formula	case	method	remark	result
interstitial F at the coincidence interface of Al3Sc(111) with N-terminated TiN(111)	one solute atom per 0.87 nm², matched at 1:4 surface cells, rotated by 0°, TiN strained by -3.4% and -3.4%	DFT-r2SCAN	not checked against measurements; an idealized interface, with no sites tried inside the TiN; the fracture surfaces are metastable; the conductor would break within itself first	free-surface segregation energy from an interstitial site in bulk Al₃Sc (negative if bound), solute on the Al₃Sc fracture surface -2.57 eV
interstitial N at the coincidence interface of Al3Sc(111) with two sheets of graphene	one solute atom per 0.87 nm², matched at 3:16 surface cells, rotated by 30°, graphene strained by 1.8% and 1.8%	r²SCAN+rVV10	not checked against measurements; an idealized interface, with no sites tried inside the graphene	free-surface segregation energy from an interstitial site in bulk Al₃Sc (negative if bound), solute on the Al₃Sc fracture surface -0.62 eV
interstitial H at the metastable form of the coincidence interface of Al3Sc(111) with N-terminated wurtzite AlN(000-1)	one solute atom per 1.16 nm², matched at 4:13 surface cells, rotated by 13.9°, AlN strained by 3.2% and 3.2%	DFT-r2SCAN	not checked against measurements; an idealized interface, with no sites tried inside the AlN; the clean interface may be only metastable; the conductor would break within itself first; the fracture surfaces are metastable; includes a transfer of charge that parted faces wouldn't have	free-surface segregation energy from an interstitial site in bulk Al₃Sc (negative if bound), solute on the AlN fracture surface -3.10 eV
interfacial boron interstitial in coincidence-matched Al₃Sc(111)/Ti(0001)	one solute atom per 0.87 nm², matched at 1:4 surface cells, rotated by 0°, Ti strained by -1.6% and -1.6%	DFT-r2SCAN	not checked against measurements; an idealized interface, with no sites tried inside the Ti; a lower, rearranged form isn't counted; the conductor would break within itself first	free-surface segregation energy from an interstitial site in bulk Al3Sc (negative if bound) (solute on the Ti fracture surface) -1.84 eV
interstitial B at the coincidence interface of Al₃Sc(111) with N-terminated WC-type TaN(0001)	one solute atom per 0.87 nm², matched at 1:4 surface cells, rotated by 0°, TaN strained by -1.6% and -1.6%	DFT-r2SCAN	not checked against measurements; an idealized interface, with no sites tried inside the TaN; the conductor would break within itself first; the fracture surfaces are metastable	free-surface segregation energy from an interstitial site in bulk Al₃Sc (negative if bound), solute on the TaN fracture surface -3.46 eV
Al₃Sc(111)/α-quartz SiO₂(0001) CSL heterointerface (O-terminated SiO₂) with interstitial B	one solute atom per 0.87 nm², matched at 3:4 surface cells, rotated by 30°, SiO2 strained by 1.7% and 1.7%	DFT-r2SCAN	not checked against measurements; an idealized interface, with no sites tried inside the SiO2; the partner has distorted; a lower structure may exist; the conductor would break within itself first; the fracture surfaces are metastable; the bare oxygen-rich face may have a lower form	free-surface segregation energy from an interstitial site in bulk Al₃Sc (negative if bound), solute on the Al₃Sc fracture surface -1.24 eV